DFT results

[GGA-PBE] NbAs [Fm-3m] (remark: doubtful: differences from other cells or methods may come from unequal k-meshes, smearings or other settings): enthalpy of formation = -0.2 eV atom⁻¹
[PET-MAD-S 1.6 (machine-learned potential)] ordered GaSb0.8As0.2 [I-4m2, #119]: enthalpy of formation = -0.3 eV atom⁻¹
[PET-OMAD-S (machine-learned potential)] GaCuBTe4 [I-4, #82]: enthalpy of formation = 0.0 eV atom⁻¹
[GGA-PBEsol] Fe-Co-Ni compound Fe4Co3Ni [Cmmm, #65] (remark: doubtful: it includes the strain energy of another functional's geometry): enthalpy of formation = 0.0 eV atom⁻¹
[GGA-PBE] zirconium tungsten oxide (ZrW3O8) [P-4m2, #115]: enthalpy of formation = -2.1 eV atom⁻¹
[SevenNet-0 (machine-learned potential)] Mg-Pd-Sn compound MgPd2Sn2 [P4/nmm, #129]: enthalpy of formation = -0.4 eV atom⁻¹
[r²SCAN] W2MoGeSi5 [Cm, #8] (remark: doubtful: it includes the strain energy of another functional's geometry): enthalpy of formation = -0.3 eV atom⁻¹
[r²SCAN+rVV10] GeSc2Te4 [R-3m, #166]: enthalpy of formation = -1.0 eV atom⁻¹
[GGA-PBEsol] MgHgAsBr [P3m1]: enthalpy of formation = -0.4 eV atom⁻¹
[SCAN] ordered GaAs0.75Sb0.25 [Cm, #8] (remark: doubtful: it includes the strain energy of another functional's geometry): enthalpy of formation = -0.3 eV atom⁻¹
[PET-OMat-S (machine-learned potential)] indium gallium gold antimonide (In2GaAuSb4) [R3m, #160]: enthalpy of formation = 0.0 eV atom⁻¹
[RPBE] hexagonal InGaO3 [P63/mmc] (remark: doubtful: it includes the strain energy of another functional's geometry): enthalpy of formation = -1.5 eV atom⁻¹
[LDA] In2GaP2Bi [P3m1, #156] (remark: doubtful: it includes the strain energy of another functional's geometry): enthalpy of formation = -0.1 eV atom⁻¹
[PET-OMat-S (machine-learned potential)] Mo4InSe8 [F-43m]: enthalpy of formation = -0.6 eV atom⁻¹
[GGA-PBE] Sm-Mn-Ni-Ga compound SmMn4Ni6Ga2 [P4/nmm, #129]: enthalpy of formation = -0.2 eV atom⁻¹
[PET-OMat-S (machine-learned potential)] ordered IrGe0.25Si0.75 [Pm, #6]: enthalpy of formation = -0.6 eV atom⁻¹